Calculated properties

gas-phase reaction Ge(NiPr2)4 → GeH(NiPr2)3 + iPrN=CMe2
functional: PBE0-D3(BJ)
remark: not checked against measurements
one-step activation enthalpy at 298 K: 256.4 kJ/mol
entropy of activation at 298 K and 1 bar (one step): 7 J/(mol K)

gas-phase reaction InMe2(tBu) → InHMe2 + Me2C=CH2
functional: r2SCAN-D4//PBE0-D3(BJ)
remark: not checked against measurements
one-step activation enthalpy at 298 K: 135.7 kJ/mol

the gas-phase abstraction AlCl3 + H → AlCl2 + HCl
functional: PW6B95-D3(BJ)//ωB97X-D3(BJ)
remark: the same calculation in ωB97M-V missed its lab check on activation energies
activation enthalpy ΔH‡ at 298 K for the doublet pathway from isolated reactants: 50.1 kJ/mol

addition reaction MoOF$_4$ + H$_2$O → Mo(OH)$_2$F$_4$ in the gas phase
functional: CCSD(T)//ωB97X-D3(BJ)
remark: not checked against measurements; its basis overbinds saddles with such heavy atoms, so the barrier is probably too low
activation enthalpy ΔH‡ at 298 K for the singlet pathway from isolated reactants: 117.1 kJ/mol

gas-phase addition of NH$_3$ to iridium mono(acetylacetonate) affording IrH(acac)(NH$_2$), acac: acetylacetonate
functional: CCSD(T)//ωB97X-D3(BJ)
remark: the same calculation in ωB97M-V missed its lab check on activation energies; its basis overbinds saddles with such heavy atoms, so the barrier is probably too low
activation enthalpy ΔH‡ at 298 K for the singlet pathway from isolated reactants: -75.8 kJ/mol

gas-phase reaction Be(OiPr)2 → BeH(OiPr) + Me2CO
functional: PBE0-D3(BJ)
remark: not checked against measurements; the saddle lies below the separated products
one-step activation enthalpy at 298 K: 159.2 kJ/mol
entropy of activation at 298 K and 1 bar (one step): -6 J/(mol K)

the gas-phase reaction Hf(CH3)2Cp2 + Si(NH2)4 → Hf(CH3)(NH2)Cp2 + Si(CH3)(NH2)3, second reactant: a molecular model of an amino group; surface modeled: silicon nitride
functional: ωB97M-V//ωB97X-D3(BJ)
remark: not checked against measurements; another of the model's groups binds in the highest saddle, which may lie too low
activation enthalpy ΔH‡ at 298 K for the singlet pathway from isolated reactants: 84.2 kJ/mol

the gas-phase ligand exchange Si(CH3)3(N(CH3)2) + SiH3N(CH3)2 → Si(CH3)2(N(CH3)2)2 + SiH3CH3
functional: r2SCAN-D4//ωB97X-D3(BJ)
remark: not checked against measurements
activation enthalpy ΔH‡ at 298 K for the singlet pathway from isolated reactants: 205.2 kJ/mol

gas-phase silylation reaction MoI$_4$ + SiH$_4$ → Mo(SiH$_3$)I$_3$ + HI
functional: r2SCAN-D4//ωB97X-D3(BJ)
remark: not checked against measurements
H(TS) − H(separated reactants) at 298 K on the triplet (S = 1) surface: 133.1 kJ/mol

gas-phase silylation NiCp2 + SiH4 → Ni(SiH3)Cp + CpH
functional: PBE0-D3(BJ)//ωB97X-D3(BJ)
remark: not checked against measurements
H(TS) − H(separated reactants) at 298 K on the triplet (S = 1) surface: 142.1 kJ/mol

the gas-phase reaction GaMe3 + H2S → GaMe2(SH) + CH4
functional: ωB97M(2)//PBE0-D3(BJ)
remark: not checked against measurements; the barrier from the reactants' complex may be much higher
ΔH‡ (298 K), one step, relative to separated reactants: 52.6 kJ/mol

gas-phase reaction Sr(OEt)2 → Sr(OH)(OEt) + C2H4
functional: ωB97M-V//PBE0-D3(BJ)
remark: not checked against measurements
one-step activation enthalpy at 298 K: 250.4 kJ/mol
ΔG‡ (298 K, 1 bar), one step: 252 kJ/mol
ΔG‡ (500 K, 1 bar), one step: 253 kJ/mol
ΔG‡ (700 K, 1 bar), one step: 255 kJ/mol

gas-phase reaction SnCl3(OiPr) → SnCl3(OH) + propene
functional: ωB97M-V//PBE0-D3(BJ)
remark: not checked against measurements
one-step activation enthalpy at 298 K: 228.9 kJ/mol
ΔG‡ (298 K, 1 bar), one step: 225 kJ/mol
ΔG‡ (500 K, 1 bar), one step: 223 kJ/mol
ΔG‡ (700 K, 1 bar), one step: 221 kJ/mol

the gas-phase reaction RuCp(dmpd) + H2 → RuCpH + Hdmpd, dmpd: 2,4-dimethylpentadienyl
functional: CCSD(T)//PBE0-D3(BJ)
remark: not checked against measurements; the saddle lies below the separated products; oxidative addition wasn't searched
ΔH‡ (298 K), one step, relative to separated reactants: 200.2 kJ/mol

gas-phase oxidative addition RhCp + NH3 → RhH(NH2)Cp
functional: PBE0-D3(BJ)//ωB97X-D3(BJ)
remark: the same calculation in ωB97M-V missed its lab check on activation energies
H(TS) − H(separated reactants) at 298 K on the triplet (S = 1) surface: 5.7 kJ/mol

gas-phase reaction Ti(NHMe)(OMe)3 → TiH(OMe)3 + HN=CH2
functional: PBE0-D3(BJ)
remark: not checked against measurements; the saddle lies below the separated products
one-step activation enthalpy at 298 K: 195.2 kJ/mol
entropy of activation at 298 K and 1 bar (one step): -37 J/(mol K)

gas-phase reaction Al(CH3)I2 → AlI + CH3I
functional: ωB97M(2)//PBE0-D3(BJ)
remark: the same calculation in ωB97M-V missed its lab check on main-group barriers; the program warned about an electronic state
ΔH‡(298 K), single step: 392.0 kJ/mol

bimolecular gas-phase abstraction step SiH$_3$ + BCl$_3$ → SiH$_3$Cl + BCl$_2$
functional: r2SCAN-D4//ωB97X-D3(BJ)
remark: the same calculation in ωB97M-V missed its lab check on activation energies; the saddle lies below the separated products
activation enthalpy ΔH‡ at 298 K for the doublet pathway from isolated reactants: 32.3 kJ/mol

the gas-phase silylation MoF5 + SiH4 → Mo(SiH3)F4 + HF
functional: PW6B95-D3(BJ)//ωB97X-D3(BJ)
remark: not checked against measurements
activation enthalpy ΔH‡ at 298 K for the doublet pathway from isolated reactants: 129.5 kJ/mol

the gas-phase oxidative addition WCp2 + CH3OH → WH(CH3O)Cp2
functional: PBE0-D3(BJ)//ωB97X-D3(BJ)
remark: the same calculation in ωB97M-V missed its lab check on activation energies; strong spin-orbit coupling is left out
activation enthalpy ΔH‡ at 298 K for the singlet pathway from isolated reactants: 16.3 kJ/mol

gas-phase reaction MoOF4 + SiH(NH2)3 → MoH(O)F3 + SiF(NH2)3, second reactant: a molecular model of a hydride on nitride; surface modeled: silicon nitride
functional: r2SCAN-D4//ωB97X-D3(BJ)
remark: not checked against measurements; another of the model's groups binds in the highest saddle, which may lie too low
activation enthalpy ΔH‡ at 298 K for the singlet pathway from isolated reactants: 10.0 kJ/mol

gas-phase reaction Ti(NMe2)3(OMe) → TiH(NMe2)3 + HCHO
functional: ωB97M-V//PBE0-D3(BJ)
remark: not checked against measurements
one-step activation enthalpy at 298 K: 241.4 kJ/mol
ΔG‡ (298 K, 1 bar), one step: 250 kJ/mol
ΔG‡ (500 K, 1 bar), one step: 253 kJ/mol
ΔG‡ (700 K, 1 bar), one step: 256 kJ/mol

bimolecular gas-phase abstraction step CH$_3$ + SiH$_2$Cl$_2$ → CH$_3$Cl + SiH$_2$Cl
functional: r2SCAN-D4//ωB97X-D3(BJ)
remark: the same calculation in ωB97M-V missed its lab check on activation energies
activation enthalpy ΔH‡ at 298 K for the doublet pathway from isolated reactants: 121.4 kJ/mol

gas-phase reaction Al(CH3)3 + cyclo[CH2SiH2CH2SiH2] → Al(CH2SiH2CH2SiH2CH3)(CH3)2, second reactant: a molecular model of a carbosilane ring of two Si; surface modeled: a low-k organosilicate
functional: r2SCAN-D4//ωB97X-D3(BJ)
remark: not checked against measurements
activation enthalpy ΔH‡ at 298 K for the singlet pathway from isolated reactants: 77.9 kJ/mol

gas-phase reaction InMe2(OiPr) + NH3 → InMe(NH2)(OiPr) + CH4
functional: ωB97M(2)//PBE0-D3(BJ)
remark: not checked against measurements; the barrier from the reactants' complex may be much higher
ΔH‡ (298 K), one step, relative to separated reactants: 89.2 kJ/mol

gas-phase reaction WF6 + cyclo[OSiH2OSiH2OSiH2OSiH2] → W(OSiH2OSiH2OSiH2OSiH2F)F5, second reactant: a molecular model of a siloxane ring of four Si; surface modeled: silica
functional: PBE0-D3(BJ)//ωB97X-D3(BJ)
remark: not checked against measurements; part of the path wasn't followed, so the barrier may be higher
activation enthalpy ΔH‡ at 298 K for the singlet pathway from isolated reactants: 78.1 kJ/mol

gas-phase reaction BMe2(NEtMe) → BHMe2 + MeN=CHMe
functional: CCSD(T)//PBE0-D3(BJ)
remark: not checked against measurements
one-step activation enthalpy at 298 K: 231.9 kJ/mol

gas-phase reaction SiH2(NHtBu)2 + H2O → SiH2(NHtBu)(OH) + tBuNH2
functional: PBE0-D3(BJ)
remark: not checked against measurements; the barrier from the reactants' complex may be much higher
ΔH‡ (298 K), one step, relative to separated reactants: 63.4 kJ/mol
activation entropy ΔS‡ at 298 K and 1 bar, elementary step, referenced to the isolated reactants: -159 J/(mol K)

gas-phase reaction Cd(NEt2)2 → CdH(NEt2) + EtN=CHMe
functional: ωB97M-V//PBE0-D3(BJ)
remark: not checked against measurements
one-step activation enthalpy at 298 K: 172.3 kJ/mol
ΔG‡ (298 K, 1 bar), one step: 175 kJ/mol
ΔG‡ (500 K, 1 bar), one step: 176 kJ/mol
ΔG‡ (700 K, 1 bar), one step: 176 kJ/mol

gas-phase reaction SiH3(CF3) → SiH2 + CHF3
functional: ωB97M(2)//PBE0-D3(BJ)
remark: the same calculation in ωB97M-V missed its lab check
one-step activation enthalpy at 298 K: 310.9 kJ/mol

vapor-phase ligand metathesis of MoOF$_4$ with Si$_2$H$_6$ giving MoH(O)F$_3$ and SiH$_3$SiH$_2$F
functional: CCSD(T)//ωB97X-D3(BJ) (ωB97X-V for some structures)
remark: not checked against measurements; its basis overbinds saddles with such heavy atoms, so the barrier is probably too low
activation enthalpy ΔH‡ at 298 K for the singlet pathway from isolated reactants: 72.7 kJ/mol

gas-phase protolysis Rh(cod)Cp + CH3OH → Rh(CH3O)(cod) + CpH, cod: 1,5-cyclooctadiene
functional: r2SCAN-D4//ωB97X-D3(BJ)
remark: the same calculation in ωB97M-V missed its lab check on activation energies; the saddle lies below the separated products
activation enthalpy ΔH‡ at 298 K for the singlet pathway from isolated reactants: 82.1 kJ/mol